Simulation summary

Sr2EuCaMg2 (I4/mmm)
functional: GGA-PBEsol
remark: not the ground state
polycrystalline transverse sound velocity: 1.928 km/s
Debye temperature from elastic wave velocities: 190.8 K

CdIn2TeSSe2 (#1)
functional: PET-OMAD-S (machine-learned potential)
polycrystalline transverse sound velocity: 1.667 km/s
Debye temperature from elastic wave velocities: 179.6 K

CrNi5 (#123)
functional: GGA-PBEsol
polycrystalline transverse sound velocity: 3.450 km/s
Debye temperature from elastic wave velocities: 525.0 K

MoFe2GaN (P4/mmm)
functional: GGA-PBEsol
polycrystalline transverse sound velocity: 3.778 km/s
Debye temperature from elastic wave velocities: 555.0 K

NbRu5 (Cmmm)
functional: HSE
polycrystalline transverse sound velocity: 3.571 km/s
Debye temperature from elastic wave velocities: 492.1 K

In3Ga2Al2As7 (#119)
functional: HISS
polycrystalline transverse sound velocity: 2.862 km/s
Debye temperature from elastic wave velocities: 325.1 K

MgHg3RhNi (#12)
functional: PET-OMat-S (machine-learned potential)
polycrystalline transverse sound velocity: 1.893 km/s
Debye temperature from elastic wave velocities: 229.2 K

Fe6TlGe (P4/mmm)
functional: GGA-PBEsol
polycrystalline transverse sound velocity: 2.562 km/s
Debye temperature from elastic wave velocities: 368.5 K

Ge3C (#12)
functional: GGA-PBEsol
polycrystalline transverse sound velocity: 3.563 km/s
Debye temperature from elastic wave velocities: 457.4 K

Ag6BiSb (#25)
functional: MACE-MPA-0 (machine-learned potential)
polycrystalline transverse sound velocity: 1.218 km/s
Debye temperature from elastic wave velocities: 149.5 K

NaGaSeTe (I212121)
functional: r²SCAN
polycrystalline transverse sound velocity: 1.494 km/s
Debye temperature from elastic wave velocities: 161.3 K

Li2InCl3 (#71)
functional: GGA-PBEsol
polycrystalline transverse sound velocity: 2.026 km/s
Debye temperature from elastic wave velocities: 242.6 K

Ba5SrS2Se4 (#12)
functional: MACE-MPA-0+D3(BJ) (machine-learned potential)
polycrystalline transverse sound velocity: 2.339 km/s
Debye temperature from elastic wave velocities: 238.8 K

Zr2VTa (R-3m)
functional: GGA-PBEsol
remark: not the ground state
polycrystalline transverse sound velocity: 1.633 km/s
Debye temperature from elastic wave velocities: 207.5 K

Mg4Sc4ZnCu (#65)
functional: HSE
polycrystalline transverse sound velocity: 3.336 km/s
Debye temperature from elastic wave velocities: 397.7 K

Nb4SeS3 (P-6m2)
functional: GGA-PBEsol
polycrystalline transverse sound velocity: 3.721 km/s
Debye temperature from elastic wave velocities: 491.9 K